crystal, symmetry, case, functional, calculated maximum bandgap in the neighbourhood of the Fermi energy [eV], calculated occupied-unoccupied gap [eV]
TiSi4C5, "Imm2, No. 44", -, MS0, 1.660, 1.660
MgC2, "P4_2/mnm, No. 136", -, GW (G0W0@r²SCAN), 4.473, 4.473
Na2AgSbCl6, "R3, No. 146", "magnesium substituting for silver (Mg_Ag), 1-in-4 replacement", r²SCAN+rVV10, 1.967, 0.000
defect chalcopyrite HgAl2S4, -, -, AM05, 2.076, 2.076